DFT results

formula, space group, case, theory, result
K2ZrF6, P-31m, -, r2SCAN+D3(BJ)-ATM, ΔEf -3.67 eV atom⁻¹
tetragonal Ti₄AgAl₃, I4/mmm, keeping the Sc₄AgAl₃ lattice, PBEsol+DMFT, largest paramagnetic-state d-shell local moment at long times 0.492 Bohr magnetons; highest instantaneous on-site magnetic moment of the d electrons 1.734 Bohr magnetons; mass enhancement factor 1.478
tetragonal SnSi₃, P4̄m2, +1.5% [100] uniaxial strain, revM11, calculated lowest direct band-gap energy E_dir 4.726 eV
tetragonal SrSiAs₂, I4̄2d, -, PET-OMat-S (machine-learned potential), lowest zone-center optical phonon frequency (negative if imaginary) 58.33 cm-1